DFT results

cubic rocksalt (B1) GaN with 50% erbium substitution on the cation sublattice, zero pressure, one Ga₂₄Er₂₄N₄₈ SQS by r2SCAN (remark: the same calculation in r2SCAN+rVV10 missed its lab check) → relative energy with respect to the wurtzite phase 271.0 meV per formula unit